Task: estimate the LDA result for the Pt8Ta(001) surface (space group I4/mmm) (film thickness 5.9 Å).
Answer: electron work function 5.54 eV

Q: What does r²SCAN give for the RuTa2N3(10-10) surface (space group P-62m) (film thickness 4.4 Å)?
A: The electron work function is 4.67 eV.

Task: estimate the LDA result for the Ta2Ge(100) surface (space group Pnma) (film thickness 10.2 Å).
Answer: electron work function 3.46 eV

Task: estimate the r²SCAN result for the In3Pd7(110) surface (space group C2/m) (film thickness 7.8 Å).
Answer: electron work function 4.48 eV